Computed values

| compound | symmetry | case | theory | remark | result |
|---|---|---|---|---|---|
| rhombohedral ZnGeAsP | R3m | for T = 600 K | DFT (r2SCAN) | - | median vg (heat carriers, highest-κ direction) 2.1 km s⁻¹; median relaxation time τ of the heat carriers in the direction of maximum thermal conductivity 26 ps |
| orthorhombic Ca2Bi2O7 | Imma | free holes | r2SCAN with spin–orbit coupling | The undoped crystal's own electrons and holes change the coefficient by 10 μV/K or more up to 10¹⁹ per cm³ at 900 K, and the second set's often at heavier doping and lower temperature too. Those values, of which some even have their sign reversed, hang on the gap, and on giving electrons and holes the same relaxation time. r2SCAN usually makes a gap too narrow. HSE06 gives these bands a gap of 1.93 eV | S (600 K, doping 1e+18 cm⁻³) 807 μV/K; S (600 K, doping 1e+19 cm⁻³) 610 μV/K; S (600 K, doping 1e+20 cm⁻³) 412 μV/K; S (600 K, doping 1e+21 cm⁻³) 215 μV/K |
| ZrCuSiAs-type LaZnAsO | - | electrons as charge carriers | HSE06 with spin–orbit coupling | - | maximum power factor per unit relaxation time (PF/τ) at 300 K 2.8 ×10¹⁰ W/(m K² s); maximum power factor per unit relaxation time (PF/τ) at 600 K 10 ×10¹⁰ W/(m K² s); maximum power factor per unit relaxation time (PF/τ) at 900 K 24 ×10¹⁰ W/(m K² s) |
| monoclinic Ba4Sn2O | P21/m | free holes | HSE06 with spin–orbit coupling | - | S (300 K, doping 1e+18 cm⁻³) -14 μV/K; S (300 K, doping 1e+19 cm⁻³) 1 μV/K; S (300 K, doping 1e+20 cm⁻³) 65 μV/K; S (300 K, doping 1e+21 cm⁻³) 9 μV/K |